Calculations on the (20-1) surface of NiCu11Ge4 (space group P21/m) (no spin) with DFT-r2SCAN yield a surface energy of 1.12 J/m².
With DFT-r2SCAN, we obtain for the Cd15PbGe8Si8P32 (101) surface (space group P-4, #81) a surface energy of 0.72 J/m².
Calculations on Lu3AuO6 (space group P-1, #2) with DFT-HSE06 yield a calculated band gap of 3.50 eV.
Calculations on the Rh2ZnGe (210) surface (space group Fm-3m, #225) with DFT-r2SCAN yield a surface energy of 1.46 J/m².
With DFT-r2SCAN, we obtain for FeTeSe (space group P2_12_12_1, #19) a formation energy of -0.16 eV per atom.
With DFT-PBEsol, we obtain for ScIr3B (space group Pm-3m, #221) a calculated band gap of 0.00 eV.
With DFT-r2SCAN, we obtain for Hf12TlPbGe4C6 (space group P3) a bulk modulus of 149 GPa.
With r²SCAN+rVV10, we obtain for Hg4Cd5ZnTe2S8 (space group C2, #5) a magnetic moment of 0.00 μB per atom.
With r²SCAN+U, we obtain for W4PoO15 (space group P-1, #2) a density of 7.55 g/cm³.
Calculations on KHf2TiN4 (space group R-3m, #166) with DFT-r2SCAN yield a mean surface energy of the equilibrium shape of 0.94 J/m², a share of the equilibrium shape on its main form of face of 65 %, a flatness of the equilibrium shape of 1.81, an elongation of the equilibrium shape of 1, a sphericity of the equilibrium shape of 0.80 and a formation energy of a 5 nm particle of -1.503 eV per atom.
Calculations on the WMo2Ni3Pd3 (111) surface (space group Pmmn, #59) (no spin) with DFT-r2SCAN yield a surface energy of 2.24 J/m².
With DFT-r2SCAN, we obtain for Zr2InSn3 (space group C2, #5) a formation energy of -0.39 eV per atom.
Calculations on NaCaLa3Pt5As5 (space group Cc, #9) with DFT-r2SCAN yield a formation energy of -1.21 eV per atom.
Calculations on FeNiAl2 (space group Fm-3m, #225) with DFT-r2SCAN yield a largest atomic moment of 1.50 μB, a magnetisation of 0.00 T, a size of the spin polarisation at Fermi level of 0.00 % and a lead of parallel spins over the best other order of -107 meV per magnetic atom.
With DFT-PBEsol, we obtain for Mo3CoPt2 (space group Pmma, #51) a magnetic moment of 0.00 μB per atom.
Calculations on TaS2Cl2 (space group C2/m) with DFT-HSE06 yield a calculated band gap of 2.43 eV.
Calculations on Mg5Ga2Se8 (space group P2) with DFT-r2SCAN yield a formation energy of -1.19 eV per atom.
Calculations on Hf3CBi (space group Cmcm, #63) with DFT-r2SCAN yield a shear modulus of 54 GPa and a Young's modulus of 142 GPa.
With DFT-r2SCAN, we obtain for Ta4Re4C (space group P4/mmm, #123) a formation energy of -0.40 eV per atom.
With DFT-r2SCAN, we obtain for Li8OS3 (space group I4/mmm) a volume of 13.4 Å³ per atom.
With DFT-r2SCAN, we obtain for Co5Ir (space group P-3m1, #164) a formation energy of 0.06 eV per atom.
Calculations on ZrAsN (space group Cmcm) with DFT-r2SCAN yield a formation energy of -1.20 eV per atom.
Calculations on the (112) surface of Zr2CuAu3In2 (space group P-4m2) with DFT-r2SCAN yield a work function of 4.56 eV.
With DFT-r2SCAN, we obtain for the (0001) surface of Mg3MnNi5 (space group P-3m1) a surface energy of 1.65 J/m².